formula  case  functional  remark  result
S at the fcc Au Σ5 (210)[001] symmetric tilt GB  1 solute atom per 0.76 nm²  r²SCAN  only its sign was checked against measurements  ΔW_sep per solute atom (Rice-Wang), solute at the most stable site of either fracture surface, negative for embrittlement -1.45 eV; change in ideal work of separation per area, solute in its most stable free-surface site on either side -0.31 J m⁻²
Ge at the coincidence interface of Ru(0001) with Ti-terminated TiN(111)  one solute atom per 1.01 nm², matched at 16:13 surface cells, rotated by 13.9°, TiN strained by 0.3% and 0.3%  RPBE  the same calculation in r2SCAN missed its lab check; an idealized interface, with no sites tried inside the TiN; the conductor would break within itself first  Rice-Wang change in work of separation per solute atom, solute on the TiN fracture surface (negative if embrittling) -0.49 eV
N impurity at the Σ7 (321)[-111] symmetric tilt grain boundary of face-centered cubic Cu  1 solute atom per 0.96 nm²  RPBE  only its sign in r2SCAN was checked against measurements  ΔW_sep per solute atom (Rice-Wang), solute at the most stable site of either fracture surface, negative for embrittlement -0.47 eV
Bi at the bcc Mo Σ13 (431)[-111] symmetric tilt boundary  1 solute atom per 1.01 nm²  GGA-PBEsol  only its sign in r2SCAN was checked against measurements  ΔW_sep per solute atom (Rice-Wang), solute at the most stable site of either fracture surface, negative for embrittlement -3.16 eV
Pd at the Σ5 (310)[001] symmetric tilt grain boundary in fcc Ir  one solute atom per 0.94 nm²  r²SCAN  only its sign was checked against measurements  free-surface minus interface segregation energy per solute atom (Rice-Wang, negative = embrittling), with the solute at its as-cleaved surface site -0.24 eV; solute-induced change in work of separation, without solute migration to a more stable surface site -0.04 J m⁻²
W substituting for Ti at the coincidence interface of C54 TiSi2(001) with Si-terminated 3C-SiC(111)  one solute atom per 0.59 nm², matched at 3:7 surface cells, rotated by 10.7°, SiC strained by 1.6% and 1%, with a the shortest axis and c the longest  RPBE  the same calculation in r2SCAN missed its lab check; an idealized interface, with no sites tried inside the SiC  Rice-Wang change in work of separation per solute atom, solute on the TiSi2 fracture surface (negative if embrittling) 0.11 eV
Cl at the coincidence interface of Mo(110) with two sheets of graphene  one solute atom per 1.12 nm², matched at 16:22 surface cells, rotated by 6.2°, graphene strained by -0.1% and -2.6%  RPBE+D4  the same calculation in r2SCAN missed its lab check; an idealized interface, with no sites tried inside the graphene; a lower, rearranged form isn't counted; its dispersion energy is unsure; its electronic state is unsure  Rice-Wang change in work of separation per solute atom, solute on the Mo fracture surface (negative if embrittling) -2.53 eV
monoclinic HfO2 (101) twin boundary, Si on Hf site  charge 0e, solute coverage 1/0.82 nm⁻²  r²SCAN  not checked against measurements  ΔW_sep per solute atom (Rice-Wang), solute at the most stable site of either fracture surface, negative for embrittlement -1.01 eV; change in ideal work of separation per area, solute in its most stable free-surface site on either side -0.20 J m⁻²; E_seg^FS (substitutional in bulk HfO2 → lowest-energy site on either fracture surface, negative = bound) -2.16 eV
germanium segregated at the Ru(0001)∥Si-terminated 3C-SiC(111) coincidence interface  solute coverage 1 atom per 0.76 nm², 4:3 coincidence cell, 30° rotation, SiC strained 1.4% and 1.4%  GGA-PBEsol  the same calculation in r2SCAN missed its lab check; an idealized interface, with no sites tried inside the SiC  Rice-Wang change in work of separation per solute atom, solute on the Ru fracture surface (negative if embrittling) -1.15 eV
Sc segregated to the coincidence interface between Mo(001) and TiN(001)  solute coverage 1 atom per 0.79 nm², 8:9 coincidence cell, 45° rotation, TiN strained -0.7% and -0.7%  r²SCAN  this method missed its lab check; an idealized interface, with no sites tried inside the TiN  Rice-Wang change in work of separation per solute atom, solute on the Mo fracture surface (negative if embrittling) -0.43 eV; solute-induced change in work of separation, with the solute on the Mo side after fracture -0.09 J m⁻²
P substituting for W at the coincidence interface of tetragonal WSi2(110) with Ta-terminated WC-type TaN(0001)  one solute atom per 0.71 nm², matched at 4:9 surface cells, rotated by 0.2°, TaN strained by 3.1% and 2.3%  RPBE  the same calculation in r2SCAN missed its lab check; an idealized interface, with no sites tried inside the TaN; the conductor would break within itself first  Rice-Wang change in work of separation per solute atom, solute on the TaN fracture surface (negative if embrittling) -3.22 eV
F_i at the Σ3 (111)[1-10] STGB in CsCl-type IrAl  1 solute atom per 0.62 nm²  GGA-PBEsol  not checked against measurements; the fracture surfaces are metastable  ΔW_sep per solute atom (Rice-Wang), solute at the most stable site of either fracture surface, negative for embrittlement -2.20 eV
Cl substituting for Ni at the coincidence interface of Si-terminated NiSi2(111) with Ta-terminated WC-type TaN(0001)  solute coverage 1 atom per 0.88 nm², 7:12 coincidence cell, 10.9° rotation, TaN strained -1% and -1%  RPBE  the same calculation in r2SCAN missed its lab check; an idealized interface, with no sites tried inside the TaN; the conductor would break within itself first  Rice-Wang change in work of separation per solute atom, solute on the TaN fracture surface (negative if embrittling) -3.87 eV
B segregant at the Ta-terminated Cu(111)/WC-type TaN(0001) coincidence interface  solute coverage 1 atom per 0.66 nm², 4:3 coincidence cell, 30° rotation, TaN strained -0.6% and -0.6%  RPBE  the same calculation in r2SCAN missed its lab check; an idealized interface, with no sites tried inside the TaN; the conductor would break within itself first  Rice-Wang change in work of separation per solute atom, solute on the TaN fracture surface (negative if embrittling) -0.16 eV
Cl at the coincidence interface of Ru(0001) with Ta-terminated WC-type TaN(0001)  one solute atom per 1.01 nm², matched at 16:13 surface cells, rotated by 13.9°, TaN strained by 2.2% and 2.2%  RPBE  the same calculation in r2SCAN missed its lab check; an idealized interface, with no sites tried inside the TaN; the conductor would break within itself first  Rice-Wang change in work of separation per solute atom, solute on the Ru fracture surface (negative if embrittling) -4.88 eV
O at the Σ5 (310)[001] symmetric tilt grain boundary in bcc W  one solute atom per 0.79 nm²  GGA-PBEsol  only its sign in r2SCAN was checked against measurements  free-surface minus interface segregation energy per solute atom (Rice-Wang, negative = embrittling), with the solute at its as-cleaved surface site -2.56 eV
Zr at the (11-22)[1-100] symmetric tilt grain boundary in hcp Ru  one solute atom per 0.95 nm²  RPBE  only its sign in r2SCAN was checked against measurements  ΔW_sep per solute atom (Rice-Wang), solute at the most stable site of either fracture surface, negative for embrittlement -0.80 eV
Mn_Al substitutional defect at the Σ7 (321)[-111] symmetric tilt GB in NiAl (CsCl type)  1 solute atom per 0.92 nm²  r²SCAN  not checked against measurements  ΔW_sep per solute atom (Rice-Wang), solute at the most stable site of either fracture surface, negative for embrittlement 0.18 eV; change in ideal work of separation per area, solute in its most stable free-surface site on either side 0.03 J m⁻²; E_seg^FS (substitutional in bulk NiAl → lowest-energy site on either fracture surface, negative = bound) -0.05 eV
Ag_Al at the Σ5 (310)[001] STGB in L1₂ Al3Sc  1 solute atom per 1.06 nm²  GGA-PBEsol  not checked against measurements  free-surface minus interface segregation energy per solute atom (Rice-Wang, negative = embrittling), with the solute at its as-cleaved surface site 0.48 eV
B substituting for Si at the coincidence interface of tetragonal MoSi2(110) with N-terminated TiN(111)  one solute atom per 0.71 nm², matched at 4:9 surface cells, rotated by 0.1°, TiN strained by 0.9% and 0.6%  GGA-PBEsol  the same calculation in r2SCAN missed its lab check; an idealized interface, with no sites tried inside the TiN; the fracture surfaces are metastable  Rice-Wang change in work of separation per solute atom, solute on the TiN fracture surface (negative if embrittling) -2.03 eV
Ti substituting for Ru at the RuAl(110)/Si-terminated 3C-SiC(111) coincidence interface  solute coverage 1 atom per 1.64 nm², 13:20 coincidence cell, 16.1° rotation, SiC strained 0.8% and -1.3%  r²SCAN  this method missed its lab check; an idealized interface, with no sites tried inside the SiC; the host has moments that may be an artifact; includes a transfer of charge that parted faces wouldn't have  Rice-Wang change in work of separation per solute atom, solute on the SiC fracture surface (negative if embrittling) 0.80 eV; shift in the work of separation per unit interface area due to segregation, for cleavage leaving the solute on SiC 0.08 J m⁻²
Si substituting for Ni at the coincidence interface of NiAl(110) with Si-terminated 3C-SiC(111)  solute coverage 1 atom per 1.16 nm², 10:14 coincidence cell, 10.9° rotation, SiC strained 1.4% and -0.6%  GGA-PBEsol  the same calculation in r2SCAN missed its lab check; an idealized interface, with no sites tried inside the SiC; includes a transfer of charge that parted faces wouldn't have  Rice-Wang change in work of separation per solute atom, solute on the SiC fracture surface (negative if embrittling) -1.36 eV
interstitial H at the (112)[1-10] symmetric tilt grain boundary in θ-CuAl2  1 solute atom per 0.83 nm²  r²SCAN  not checked against measurements; the fracture surfaces are metastable  ΔW_sep per solute atom (Rice-Wang), solute at the most stable site of either fracture surface, negative for embrittlement -0.83 eV; change in ideal work of separation per area, solute in its most stable free-surface site on either side -0.16 J m⁻²; FS segregation energy of the solute from an interstitial site in bulk CuAl2, minimum-energy site on either fracture surface (negative = bound) -0.95 eV
F on an interstitial site at the (011) twin boundary in C54-structured TiSi2  one solute atom per 1.13 nm², Miller indices for the setting with short a, intermediate b and long c  r²SCAN  not checked against measurements; the fracture surfaces are metastable; may depend strongly on the coverage  free-surface minus interface segregation energy per solute atom (Rice-Wang, negative = embrittling), with the solute at its as-cleaved surface site -3.66 eV; solute-induced change in work of separation, without solute migration to a more stable surface site -0.52 J m⁻²; free surface segregation energy of an interstitial solute relative to bulk TiSi2, solute left in place on cleaving (< 0 when bound) -4.77 eV
Ru-for-Co substitution at the B20 CoSi(001)//O-terminated α-quartz SiO2(0001) coincidence interface  solute coverage 1 atom per 1.54 nm², 8:7 coincidence cell, 0° rotation, SiO2 strained 2.9% and 1.8%  RPBE  the same calculation in r2SCAN missed its lab check; an idealized interface, with no sites tried inside the SiO2; the partner has distorted; the host has moments that may be an artifact; the interface was relaxed in a higher electronic state; the conductor would break within itself first; the fracture surfaces are metastable; the bare oxygen-rich face may have a lower form  Rice-Wang change in work of separation per solute atom, solute on the CoSi fracture surface (negative if embrittling) -0.18 eV
N on an interstitial site of the Al-terminated θ-CuAl2(001) / Ta-terminated WC-type TaN(0001) coincidence interface  solute coverage 1 atom per 1.08 nm², 3:15 coincidence cell, 15° rotation, TaN strained 0.1% and -3.7%  GGA-PBEsol  the same calculation in r2SCAN missed its lab check; an idealized interface, with no sites tried inside the TaN; the conductor would break within itself first; the fracture surfaces are metastable  Rice-Wang change in work of separation per solute atom, solute on the CuAl2 fracture surface (negative if embrittling) 0.03 eV
S substituting for Rh at the coincidence interface of RhAl(110) with O-terminated α-quartz SiO2(0001)  one solute atom per 1.25 nm², matched at 10:6 surface cells, rotated by 0°, SiO2 strained by 0.9% and -1.1%  RPBE  the same calculation in r2SCAN missed its lab check; an idealized interface, with no sites tried inside the SiO2; the partner has distorted; the fracture surfaces are metastable; the conductor would break within itself first; the bare oxygen-rich face may have a lower form  Rice-Wang change in work of separation per solute atom, solute on the RhAl fracture surface (negative if embrittling) -0.80 eV